First-principles data

Ag3RuLa4 (space group Pmm2, no. 25) by HSE06 -> calculated band gap 0.0 eV
Lu3La5Sb8 (space group R-3m, no. 166) by HSEsol -> calculated band gap 0.0 eV
SnTl4Se8 (space group R3m, no. 160) by HSE06 -> calculated band gap 0.0 eV
GaPd9Sc2 (space group P4/mmm, no. 123) by HISS -> calculated band gap 0.0 eV
PbB2ZrO6 (space group R-3, no. 148), under 4 GPa pressure by HSE06 -> calculated band gap 5.4 eV
IrC6N6H3 (space group P-31m, no. 162) by optB88-vdW+U -> calculated band gap 5.5 eV
AlIn7N4P4 (space group P3m1, no. 156) by PBEsol -> calculated band gap 0.0 eV
Fe3UB2 (space group P6/mmm, no. 191) by SCAN+rVV10 -> calculated band gap 0.0 eV
GaAgMgBa (space group R3m, no. 160), +1.2% uniaxial strain parallel to [0001] by LDA -> calculated band gap 0.0 eV
La2InO2 (space group I4/mmm), +1.6% biaxial strain in the (001) plane by PBEsol -> calculated band gap 0.0 eV
Hf3Ba4O10 (space group I4/mmm, no. 139), -3% uniaxial strain parallel to [001] by HSE06 -> calculated band gap 5.0 eV
AlCsSe2 (space group C2/c, no. 15), using the CsGaSe2 cell parameters by DD-r2SCANH -> calculated band gap 4.8 eV
La2Ni3ZnSb4 (space group P-4m2), +0.5% uniaxial strain along [110] by PBEsol -> calculated band gap 0.0 eV
ordered Mg0.75Cd0.25O (space group R-3m, no. 166) by PBEsol -> calculated band gap 2.2 eV
orthorhombic cesium lead tribromide, -0.8% uniaxial strain parallel to [010] by SOGGA11-X -> calculated band gap 5.3 eV
Cu3Pt4W (space group I4/mmm, no. 139) by HSE06 -> calculated band gap 0.0 eV
SnLi2GeSe4 (space group Cm, no. 8) by LDA -> calculated band gap 1.2 eV
CuRh4Mo (space group I422, no. 97) by HSE06 -> calculated band gap 0.0 eV
ordered ScSe0.2S0.8 (space group Immm, no. 71), -1% uniaxial strain parallel to [100] by HSE06 -> calculated band gap 0.0 eV
GeSi3C3Sn (space group P3m1, no. 156) by HSE06 -> calculated band gap 0.0 eV
WCuO3F2 (space group P2_1/m, no. 11) by HSE06 -> calculated band gap 4.2 eV
In3Al3N3P2As (space group P1, no. 1) by PBEsol -> calculated band gap 0.0 eV
Rb2AsSnH (space group P21/m) by HSE12 -> calculated band gap 1.3 eV
NiPd5Co4 (space group P2/m, no. 10) by PBEsol -> calculated band gap 0.0 eV